Calculated properties

r2SCAN+D3(BJ)-ATM gives rhombohedral InGa3As3Sb (R3m) a density of states within about 0.4 eV of the Fermi level of 0.069 states/eV per atom.

AM05 predicts that substitutional Hf on the Zr site (Hf_Zr) in tetragonal ZrNi2Si2 (I4/mmm) (1 in 5) has a density of states within about 0.4 eV of the Fermi level of 0.599 states/eV per atom.

HSE06 hybrid DFT gives substitutional Al on the Sn site (Al_Sn) in tetragonal YRh2Sn (I4/mmm) (1 in 8) a density of states within about 0.4 eV of the Fermi level of 0.267 states/eV per atom.

DFT (PBEsol) gives substitutional As on the Si site (As_Si) (10-fold site) in orthorhombic moly disilicide (Pnma) (1 in 16) a density of states within about 0.4 eV of the Fermi level of 0.134 states/eV per atom.

HSE06 hybrid DFT gives substitutional Sr on the Mo site (Sr_Mo) in γ-molybdenum monocarbide (P-6m2) (1 in 18) a density of states within about 0.4 eV of the Fermi level of 0.289 states/eV per atom.

r2SCAN meta-GGA gives neutral C in an interstitial position (C_i) in tetragonal Pd9AgSn2 (P4/mmm) (24-atom cell, from the pure elements) a formation energy of 1.37 eV.

HSE06 hybrid DFT gives substitutional Hf on the K site (Hf_K) in monoclinic potassium metaniobate (Pm) (1 in 6) (remark: doubtful) a net spin moment of the cell of 0.500 μB and a largest spin moment on one atom of 0.062 μB.

PET-MAD-S 1.6 (machine-learned potential) gives tetragonal Pd5Au2Cu (I4/mmm) a shear modulus (Hill average) of 44.11 GPa, a Young's modulus (Hill average) of 120.8 GPa, an elastic constant C11 of 216.1 GPa, an elastic constant C12 of 106.2 GPa, an elastic constant C13 of 139.6 GPa and an elastic constant C33 of 191.2 GPa.